First-principles data

formula; space group; method; bulk modulus B [GPa]
Ga₂NAs; P-4m2; PET-OMAD-S (machine-learned potential); 104